With HSE06 on r²SCAN+rVV10 geometries, we obtain for a t-Hf₀.₅Zr₀.₅O₂ (001) slab in vacuum (P42/nmc, 6 cation layers) (indexed on a 3.6 × 3.6 × 5.2 Å cell, Hf and Zr in alternate planes, at +3% biaxial strain, bare, held to its symmetry) (remark: not checked against measurements; keeps its phase only while its symmetry is held; the k-mesh can miss a band edge) an electron affinity measured from the bulk EC to the mean of the two surface vacuum levels of 3.22 eV. Calculations on the aqueous cleavage of the Si-Br bond of SiH(SiH3)2-Br (a cluster model of silicon after a halogen's etch) by HF2⁻ (3 further explicit waters, etchant at 1 mol/L, associative path) with LC-ωPBE-D3(BJ)/SMD//B3LYP-D4 (remark: this method missed its lab check) yield a Gibbs free energy barrier at 25 °C (largest rise from the reactants or any preceding minimum) of 66.9 kJ mol⁻¹ and a log10(k_Eyring/s⁻¹) per bond at 25 °C with 1 mol/L etchant of 1.1. Calculations on (cyclopentadienyl)tris(dimethylamido)hafnium adsorbed on a full inhibitor layer of methanesulfonic acid (bound by MeSO3H + NH2* → CH3SO3* + NH3; 3.4 per nm²) on amorphous Si₃N₄, surface groups: 4.3 NH₂/nm² + 4.3 NH/nm² (cell footprint 1.16 nm², gas pressure set to 10 Pa) with transition-state theory on r²SCAN+rVV10 (remark: not checked against measurements; one patch of a glass that a learned potential made; the slab has a lower form; with estimated vibrations) yield a log₁₀ of the equilibrium fractional surface coverage of the undissociated molecule at 250 °C, reactions excluded of -8.4. With LC-ωPBE-D3(BJ)/SMD//B3LYP-D4, we obtain for Si–O scission by 2 HF(aq) in the Si(OSiH₃)₃-OH cluster representing SiO₂ (3 extra explicit H2O, [preassociated etchant] = 1 M, associative mechanism) (remark: this method missed its lab check) a free energy of the product complex with respect to the isolated reactants at 25 °C of 16.5 kJ mol⁻¹. With scalar-relativistic r²SCAN, we obtain for an isolated pair of neutral Ru and Xe atoms (lowest electronic state found) a HOMO eigenvalue at an interatomic distance of 2.4 Å of -3.50 eV, a HOMO eigenvalue at an interatomic distance of 2.6 Å of -3.98 eV, a HOMO eigenvalue at an interatomic distance of 2.8 Å of -4.18 eV, a HOMO eigenvalue at an interatomic distance of 3 Å of -4.22 eV and a HOMO eigenvalue at an interatomic distance of 3.25 Å of -4.20 eV. Calculations on the reaction MoCl5 → MoCl4* + Cl* at a full inhibitor layer of trimethoxy(propyl)silane (bound by Si(nPr)(OMe)3 → SiC5H13O2* + CH3O*; 1.3 per nm²) on bare C54 TiSi₂(001) surface (cell footprint 1.57 nm², gas pressure set to 10 Pa) with transition-state theory on optB88-vdW//r²SCAN+rVV10 (remark: not checked against measurements; an unconfirmed saddle; other bonds change too; the inhibitors move aside, over an unknown barrier; the slab has a lower form; with estimated vibrations) yield a log10 of the rate constant from the adsorbed state in s⁻¹ at 400 °C of 12.4. With scalar-relativistic MP2, we obtain for an isolated neutral Rb–Tl atom pair (unrestricted formalism, lowest electronic state obtained) (remark: unlike r2SCAN's) a net unpaired electron count at an internuclear distance of 0.6 Å of 2. Calculations on a Si dangling bond backed by two O and one Si near the SiO₂/Si(110) interface (1.4 Å into the amorphous SiO2 from interface 1, total charge -1, reaction: Si-H + H in a bond of the channel → bare Si + H2) with HISS (remark: one path at one site in one model; the bonds that change differ from those named; the same calculation in HSE06 missed its lab check) yield an Ea (forward) of 1.98 eV. Calculations on a free-standing (010) nanofilm (thickness 1.17 nm) of NiSi (space group Pnma) (7 atomic planes, ordered array of 3.5 F adatoms per nm² on the upper surface) with r2SCAN meta-GGA (remark: this method missed its lab check on elements' work functions) yield a (Φ_top + Φ_bottom)/2 of 5.09 eV. With LAK with a full core hole on r²SCAN geometries, we obtain for an O atom (neighbours In at 2.10 Å (which has 5 O), In at 2.11 Å (6 O), In at 2.15 Å (6 O)) in amorphous In-Ga-Zn oxide (In:Ga:Zn = 5:1:3) (defect-free, quenched sample 1, 1 eV broadening, energy scale calibrated to ZnO's measured peak) (remark: not checked against measurements; a learned potential made the glass) an O K-edge XAS peak cross-section (1st of 4 peaks) of 0.91 Mb, an O K-edge XAS peak cross-section (peak 2 of 4) of 0.78 Mb, an O K-edge XANES peak cross-section (peak 3 of 4) of 0.84 Mb and an oxygen K-edge X-ray absorption cross section at peak 4 of 4 of 0.40 Mb. With HSE06 hybrid DFT, we obtain for Si DB with N_2O backbonding near the Si₂N₂O/Si(001) interface (3.4 Å into the amorphous Si2N2O from interface 2, total charge 0, reaction: Si• + H2 → Si-H + H) (remark: one path at one site in one model; the released atom ends up bonded, not free; an end point may not be fully relaxed; not checked against measurements) an Ea (forward) of 0.79 eV. With r²SCAN+rVV10, we obtain for O vacancy near the amorphous Al₂O₃/amorphous InGaZnO₄ interface (6.4 Å into the amorphous InGaZnO4 from interface 1, total charge 0, reaction: the O vacancy + H2 → 2 H on its cations) (remark: one path at one site in one model; an end point may not be fully relaxed; the path dips below its end; not checked against measurements) a ΔEFS vs. neutral site + H₂(g) of 0.96 eV. With r²SCAN on HSE06 geometries, we obtain for an interstitial technetium atom (Tcᵢ) in c-Si (charge -1, spin 1, about Td symmetry, nucleus: Si with 4 Si at 2.35 to 2.38 Å and 1 Tc at 2.72 Å, 2.72 Å from the atom with the most spin, mean of 6 alike) (remark: sensitive to the k-mesh) a site spin magnetisation (Voronoi-cell integration) of 0.002 electrons. With HISS, we obtain for oxygen vacancy with 2 incorporated hydrogen atoms near the interface of amorphous Al₂O₃ on amorphous InGaZn₄O₇ (in the amorphous Al₂O₃, 0.4 Å away from interface 2) (remark: one site in one model; one charge is only metastable; includes a wider rearrangement of the stack; the same calculation in HSE06 missed its lab check) a (+2/+1) charge transition level above the a-InGaZn₄O₇ VBM of 5.11 eV and a (+2/0) charge transition level above the a-InGaZn₄O₇ VBM of 3.56 eV. Calculations on the reaction MoCl5 → MoCl4* + Cl* on clean (0001) surface of ruthenium (supercell area of 1.01 nm²) with r²SCAN+rVV10 yield a dTS(Mo–Cl) of the bond cleaved in the reaction of 3.09 Å, a lower bound on ν_imag of the transition state of 118 cm⁻¹ and a zero-point correction to the TS energy referenced to the separated reactants of 0.01 eV. Calculations on the gas-phase ion-pair formation e⁻ + MeSO3H → CH2SO2OH⁺ (as loosely held pieces) + H⁻ + e⁻ (parent molecule: methanesulfonic acid) with ωB97M-V//ωB97X-D3(BJ) (remark: not checked against measurements; DFT may falsely share the charge between the ion's pieces) yield a thermodynamic threshold energy at 0 K of 10.36 eV. Calculations on an interstitial cobalt atom (Coᵢ) in monoclinic HfO₂ (space group P2₁/c) (charge +1, spin 1, about Ci symmetry, nucleus: Co with 4 O at 2.00 to 2.04 Å and 2 Hf at 2.48 Å, part of the defect and with the most spin) with PBEsol on HSE06 geometries (remark: not checked against measurements) yield a CQ(⁵⁹Co) of 143 MHz. Calculations on CH₃CHCH₂* dissociation to CH₃CCH₂* + H* on Ni-terminated δ-Ni₂Si(100) (cell axes ordered b < a < c) with harmonic transition-state theory on rev-vdW-DF2 (remark: this method missed its lab check on barriers) yield a log10 of the forward rate constant in s⁻¹ at 200 °C of 3.6, a log10 of the forward rate constant in s⁻¹ at 300 °C of 5.1, a log10 of the forward rate constant in s⁻¹ at 400 °C of 6.3, a log10 kb (s⁻¹ per site, unit coverages) at 300 °C of 9.7 and a log10 of the fraction of gas-phase collisions with the surface that lead to reaction at 300 °C of -0.4. With binary-encounter-Bethe (BEB) theory on Hartree-Fock orbitals with an ωB97M-V threshold, we obtain for gaseous GaMe3(CO) (name: carbonyltrimethylgallium) (remark: not checked against measurements) a σ_max (total electron-impact ionization) of 14.9 Å² and a peak position of the electron-impact ionization cross section of 76 eV. Calculations on the gas-phase reaction [GaH2(vinyl)]2 → 2 GaH2(vinyl) with ωB97M-V//PBE0-D3(BJ) (remark: not checked against measurements) yield an enthalpy of dissociation at 298 K of 81.5 kJ mol⁻¹, a reaction free energy at 298 K and 1 bar of 28 kJ mol⁻¹, a reaction free energy at 500 K and 1 bar of -11 kJ mol⁻¹ and a reaction free energy at 700 K and 1 bar of -51 kJ mol⁻¹. With r²SCAN+rVV10, we obtain for the reaction O-Hf(OEt)3* + H2O → O-Hf(OH)(OEt)2* + EtOH (co-reactant's ligand exchange; following O-H* + Hf(OEt)4 → O-Hf(OEt)3* + EtOH; the grafted Hf is bonded to one O and one OH of the surface) on α-cristobalite SiO₂(101) with 4.9 single Si-OH groups per nm² (surface supercell of 1.63 nm²) (remark: not checked against measurements) an adsorption energy prior to reaction, negative for binding of -0.92 eV, a net reaction energy including product desorption, from separated reactants to separated products of 0.49 eV, a reaction energy at the most stable site found, from separated reactants to separated products of 0.10 eV, an energy of the adsorbed products relative to the separated reactants, before desorption of -0.72 eV and an energy required to desorb the gaseous product of 1.21 eV. Calculations on *CH₂C + *O → *CHC + *OH on Pt(111) with r²SCAN+rVV10//rev-vdW-DF2 (remark: not checked against measurements) yield a reaction energy with each species adsorbed separately of 0.91 eV. With LAK + Landauer transport, we obtain for the Ni-doped Σ7 (321)[1̄11] symmetric tilt grain boundary of bcc W (substituted for W, areal solute concentration 2.66 atoms/nm²) (remark: the same calculation in r2SCAN missed its lab check on pure metals' clean boundaries; the solute changed the boundary's structure; may not be converged) a RA_doped − RA_clean of 0.31 fΩ m², a RA product of 1.68 fΩ m², a 1 − T̄ (T̄ = mean electron transmission probability) of 54.9 % and an area-normalized Landauer conductance of 0.3265 ×10¹⁵ S/m². Calculations on the reaction CHCH2CCCHCHC* → CHCHCCCHCHC* + H* on Ir(211) with optB88-vdW//rev-vdW-DF2 (remark: the same calculation in rev-vdW-DF2 missed its lab check) yield a transition-state energy relative to the adsorbed reactant of 0.65 eV. With LC-ωPBE-D3(BJ)/SMD//B3LYP-D4, we obtain for the aqueous cleavage of the Ge-Ge bond of Ge(GeH3)(OH)2-GeH3 (a cluster model of germanium) by water (helped by ethylenediamine) (associative pathway, 3 additional explicit waters, etchant concentration 1 mol/L) (remark: this method missed its lab check) a relative Gibbs energy of the pre-reactive complex (25 °C, separated reactants as zero) of 14.8 kJ mol⁻¹, a Gibbs free energy of the first intermediate (adduct) relative to the separated reactants at 25 °C of 56.5 kJ mol⁻¹, a free energy of the Ge–Ge cleavage transition state TS2 at 25 °C relative to the reactants at infinite separation of 94.6 kJ mol⁻¹, a Gibbs free energy of the second intermediate (bond cleaved, new group on the central atom) relative to the separated reactants at 25 °C of 73.1 kJ mol⁻¹, a Gibbs energy ΔG of transition state 3 (hydrogen transfer step) with respect to infinitely separated reactants at 25 °C of 95.0 kJ mol⁻¹ and a free energy of the product complex with respect to the isolated reactants at 25 °C of 5.1 kJ mol⁻¹. Calculations on gaseous RhO(OH)⁻ (quartet, anion of: hydroxooxorhodium) with r²SCAN-D4//ωB97X-D3(BJ) (remark: the doublet is spin-contaminated, so the true gap may differ much) yield a ΔE_elec (doublet − quartet) of 0.14 eV. Calculations on an N atom (in C3H11AlN; bonded to 3 C and Al) of reacted AlH3(NMe3) (split into C3H11AlN (on Cu) and H (on Cu)) on bare Cu(111) (coverage 1.14 per nm²) with r²SCAN ΔSCF on r²SCAN+rVV10 geometries (remark: not checked against measurements; other products may be lower) yield an initial-state part of the N 1s shift (relative to N bonded to 3 C and Al in gaseous AlH3(NMe3), after adding the adsorbate-free surface's work function) of 1.45 eV. With r²SCAN-D4//ωB97X-D3(BJ), we obtain for the gas-phase dissociative ionization e⁻ + SnMeBr → SnBr⁺ + CH3 + 2 e⁻ (remark: not checked against measurements) a thermodynamic threshold energy at 0 K of 9.31 eV. With PW6B95-D3(BJ)//ωB97X-D3(BJ), we obtain for the reactant complex of the gas-phase reaction Mo(N(CH3)2)4 + SiH3OH → Mo(N(CH3)2)3(OSiH3) + HN(CH3)2 (singlet; second reactant: a molecular model of a lone silanol, in its smallest model; surface modeled: silica) (remark: not checked against measurements) an enthalpy relative to the separated reactants at 298 K of -26.1 kJ mol⁻¹. Calculations on Mo(CO)6 adsorbed on bare amorphous InGaZnO4 (coverage 0.86 per nm², intact) with RPBE-D3//r²SCAN+rVV10 (remark: not checked against measurements; one small patch, and a learned potential made the glass) yield a binding energy to the surface (negative if bound) of -0.82 eV. With PBEsol ΔSCF on HSE06 geometries, we obtain for an O atom (bonded to 2 Si at 1.64 to 1.65 Å with an angle of 152°; 1.6 Å from the defect's centre; 0.1 Å into the Si from the Si/SiO2 interface at the channel's lower face) at a Si dangling bond (backed by two Si and one O) (charge 0; spin moment 1 μB; 0.6 Å into the Si from the Si/SiO2 interface at the channel's lower face) in a stack of HfO2/SiO2 on Si(001) (model 2) (remark: atoms' shifts narrowly missed their lab check; one small model of the interface; includes this model's interface dipole) an initial-state part of the O 1s shift (relative to the mean line inside the amorphous SiO2 on the channel's upper face without the defect) of -0.26 eV and a final-state (screening) part of the O 1s shift (relative to the mean line inside the amorphous SiO2 on the channel's upper face without the defect) of -1.17 eV. With harmonic transition-state theory on r²SCAN+rVV10//rev-vdW-DF2, we obtain for the reaction MoCp(CO)(NO)* → Mo(CO)(NO)* + (Cp)* on Mo(321) (remark: the same calculation in rev-vdW-DF2 missed its lab check on barriers; the barrier may be too low, as DFT didn't follow the whole path; the saddle is mainly another motion than the bond's breaking) a log10 of the forward rate constant in s⁻¹ at 200 °C of 12.1, a log10 of the forward rate constant in s⁻¹ at 300 °C of 12.2, a log10 of the forward rate constant in s⁻¹ at 400 °C of 12.3 and a log10 kb (s⁻¹ per site, unit coverages) at 300 °C of 5.9.